At the HSE06@PBE level, ZrHf2SSe5 (P3m1) (+1% uniaxial strain along [0001]) shows a computed direct band gap of 2.153 eV.
At the PBEsol level, GeSb2Se4 (R-3m) shows a mean atomic volume of 24 Å^3/atom.
At the PBE level, WMoO6 (P4mm) shows an a-axis length of 5.314 Å, a calculated density of 5.382 g/cm^3 and a nearest-neighbor distance averaged over all atoms of 1.815 Å.
According to BLYP, ordered Ga0.5Al0.5N (P3m1) has a computed direct band gap of 2.759 eV.
According to r²SCAN, AgCu2Sn (P-6m2) has an a-axis length of 4.117 Å, a c lattice constant of 4.844 Å, a calculated density of 8.260 g/cm^3, a nearest-neighbor distance averaged over all atoms of 2.542 Å, a d_min(Cu–first shell) of 2.417 Å and a longest Cu–neighbour distance in the first coordination sphere of 2.669 Å.
At the PBEsol level, CoPt (Pm-3m) (remark: doubtful: the cell is unstable against strain in DFT) shows an elastic constant C11 of 126.0 GPa, an elastic constant C12 of 295.8 GPa and an elastic constant C44 of 141.1 GPa.
According to PBEsol, HgGeN2 (P3m1) (remark: doubtful) has a N(E) within ~0.2 eV of E_F of 0.152 states/eV per atom.
At the PBEsol level, Al3As2Sb (P3m1) (+4.5% shear strain between [11-20] and [1-100]) shows a nearest-neighbor distance averaged over all atoms of 2.487 Å, a d_min(As–first shell) of 2.461 Å and a longest As–neighbour distance in the first coordination sphere of 2.527 Å.
According to PW91, ordered Ti0.5Hf0.5O2 (Pnc2) has a computed direct band gap of 3.222 eV.
According to GW (G₀W₀@PBE), ZrPtGe (F-43m) has a computed direct band gap of 2.358 eV.
At the LDA level, MnTiO4 (Cmmm) (+2.4% biaxial strain in the (100) plane, other dimensions held) shows a total magnetic moment per atom of 0.0 Bohr magnetons per atom.
According to PBEsol, Ba2TiRuO6 (P4/mmm) (remark: doubtful) has a spin polarization around the Fermi energy of 20.26 % and a highest spin moment of any atom of 0.280 μ_B.